Calculated properties

zinc-blende-type AlN alloyed with Li and Ti at cation fractions of 8.33% and 16.7%, respectively (zero pressure, one Al36Ti8Li4N48 SQS) was studied in r²SCAN+rVV10, where its mean Bader charge of Al equals 2.49 e, its mean Bader charge of Li equals 0.87 e, its mean Bader charge of Ti equals 2.01 e and its mean Bader charge of N equals -2.27 e. Within r²SCAN+rVV10, Li-Si co-doped h-BN-like AlN (8.33% Li, 16.7% Si of cation sites), constrained to be planar (zero pressure, one Al36Si8Li4N48 SQS) is found to have a mean Bader charge of Al of 2.53 e, a mean Bader charge of Si of 3.16 e, a mean Bader charge of Li of 0.87 e and a mean Bader charge of N of -2.50 e. Within r²SCAN+rVV10, wurtzite AlN with Fe on 25% of the cation sites (stress-free, one quasi-random Al36Fe12N48 cell) (remark: an electronic state is unsure) is found to have a mean Bader charge of Al of 2.50 e, a mean Bader charge of Fe of 1.55 e and a mean Bader charge of N of -2.26 e. t-phase ZrO2 (P42/nmc) with 12.5% Al (cation-site basis) and 3.12% compensating O vacancies (O-site basis) (on a (001) polar-phase template at -2% epitaxial strain, in its own energetically favored orientation, one Zr28Al4O62 quasirandom configuration) was studied in r²SCAN+rVV10 (remark: the tetragonal cell is distorted, and is tetragonal only on average), where its mean Bader charge of Al equals 2.58 e, its mean Bader charge of Zr equals 2.69 e and its mean Bader charge of O equals -1.38 e.